Simulation summary

compound; system; functional; remark; I_IR per cell (E ⊥ surface) [km/mol]
α-cristobalite SiO2(101) with a single-silanol density of 4.9 nm⁻²; "band of the O-H stretch of weakly hydrogen-bonded OH bonded to Si (the higher in wavenumber of 2 such; 2 modes per cell) at the reacting site before the step O-H* + Si(nPr)Cl3 → O-Si(nPr)Cl2* + HCl, cell covering 1.6 square nanometres"; r2SCAN+rVV10; not checked against measurements; 8.9